Simulation summary

cubic Y2O3 in Ia-3, N on O's site, in its lowest form at each charge | HSE06 (remark: not checked against measurements) | transition level above valence band (+2/0): 1.78 eV | pressure coefficient of the transition level's height above the valence band (+2/0): -8 meV/GPa | pressure coefficient of the transition level's depth below the conduction band (+2/0): 37 meV/GPa
extra sodium atom in a low-density model of amorphous SiO2, in the 0 charge state, mean over the most stable site of each cell | r2SCAN (remark: this method missed its lab check; the glass is a bond-switching model; charge or spin leaves the guest in some cells) | distance from Na to its nearest atom: 2.45 Å
eta2-CuAl in C2/m, #12 | PBEsol (remark: not checked against measurements) | product ρλ of resistivity and mean free path (constant mean free path, xx, along a): 14.6 ×10⁻¹⁶ Ω m² | product ρλ of resistivity and mean free path (constant mean free path, yy, along b): 10.8 ×10⁻¹⁶ Ω m² | product ρλ of resistivity and mean free path (constant mean free path, zz): 11.9 ×10⁻¹⁶ Ω m² | product ρλ of resistivity and mean free path (constant mean free path, xz): 1.88 ×10⁻¹⁶ Ω m² | product ρλ of resistivity and mean free path (constant mean free path, averaged over directions): 12.0 ×10⁻¹⁶ Ω m²
clean TiN(100), reaction MoO2Cl2 → MoO2Cl* + Cl*, in-plane cell area 1.16 nm² | optB88-vdW//r2SCAN+rVV10 (remark: not checked against measurements) | reaction energy (from the separated reactants to the adsorbed products): -3.77 eV
gas-phase dissociative electron attachment e⁻ + SiMe2F → SiMe2⁻ + F | CCSD(T)//ωB97X-D3(BJ) (remark: not checked against measurements) | thermochemical threshold energy at 0 K: 5.04 eV
alpha-quartz SiO2 in P3221, B on Si's site next to Hf on Si's site, charge -1, atom: O with 1 B at 1.46 Å and 1 Hf at 1.89 Å, 1.5 Å from the defect | HSE06 ΔSCF on r2SCAN geometries (remark: such values missed their lab check) | core-level O 1s binding-energy shift (relative to the perfect crystal): -3.00 eV
Sr3Tl5 in Cmcm, r2SCAN structure, axes b < a < c | r2SCAN | mean Fermi velocity: 4.73 ×10⁵ m/s
Mo in Im-3m, Sb on Mo's site | r2SCAN + defect scattering theory | residual resistivity in the dilute limit: 6.75 μΩ cm per at.%
CH3CH(CH3)CH2CH(CH3)CH3(ads) on Ru(10-15) | detailed balance with unit sticking on optB88-vdW//rev-vdW-DF2 (remark: the same calculation in rev-vdW-DF2 missed its lab check on binding energies) | log10 of the desorption rate constant in s⁻¹ (200 °C): 5.3 | log10 of the desorption rate constant in s⁻¹ (300 °C): 7.3 | log10 of the desorption rate constant in s⁻¹ (400 °C): 8.7
ligand-exchange equilibrium [Si(OH)4] + C2H5NO2 ⇌ [Si(C2H4NO2)(OH)3] + H2O in water, ligand, in any protonation state: glycinate | PBE0-D3(BJ)/SMD//B3LYP-D4 with 12 explicit outer waters (remark: not checked against measurements, and ωB97M-V/SMD's mean absolute error on binding constants is 1.8 log units) | log10 of the equilibrium constant at 25 °C: -9.6
gaseous Zn(dmae), name: (2-dimethylaminoethoxo)zinc | B2GP-PLYP-D3(BJ)//ωB97X-D3(BJ) (remark: not checked against measurements) | vertical ionization energy: 6.90 eV | vertical electron affinity: 0.62 eV | adiabatic electron affinity (the anion is rearranged): 1.17 eV | anion vertical detachment energy (the anion is rearranged): 2.04 eV
a-InGaZnO4 obtained at a quenching rate of 3 K ps⁻¹, O atom (bonded to 3 In and 1 Ga; to 2 In and 1 Ga without the defect; 2.46 Å from the defect) at an O vacancy holding one H (charge -1; as H on metal; the missing O was bonded to 2 In and 1 Ga; nearest metals Ga at 1.5 Å, In at 1.8 Å, In at 2.3 Å, Zn at 3.1 Å and Zn at 3.2 Å) | r2SCAN (remark: not checked against measurements; a learned potential made the glass; it may ionize in a larger cell; metals trap two of the electrons, and in HSE06 such forms are almost never as stable as charge +1; without the cell's charged background, about 0.2 eV higher per unit of positive charge; with the core hole its sign may differ) | initial-state O 1s binding-energy shift (relative to its element's mean in the defect-free film): 0.06 eV | initial-state O 1s binding-energy shift (relative to the same atom without the defect): 0.16 eV
Mg(EtCp)2 adsorbed on hydroxylated α-Al2O3(0001), with 15.3 bridging OH per nm², molecular adsorption, coverage 0.73 nm⁻² | ωB97M-V//r2SCAN+rVV10 (remark: not checked against measurements; partly dissociated, with a bond stretched by over 18%) | adsorption energy (negative if bound): -1.23 eV
orthorhombic LaPtAl in Pnma, #62, r²SCAN meta-GGA geometry, axes labelled c, a, b from longest to shortest | r2SCAN | ballistic conductance per area (across the (111) plane): 0.262 ×10¹⁵ S/m²
wurtzite AlN alloyed with Zn and Si at 25% and 25% of the cation sites, respectively, σ = 0, single SQS configuration, Al24Zn12Si12N48 | PBEsol | longitudinal sound speed along c at open circuit: 9.78 km/s
the gas-phase dissociative ionization e⁻ + ZrH3Cl → ZrH3⁺ + Cl + 2 e⁻ | ωB97M-V//ωB97X-D3(BJ) (remark: not checked against measurements) | thermochemical threshold energy at 0 K: 12.68 eV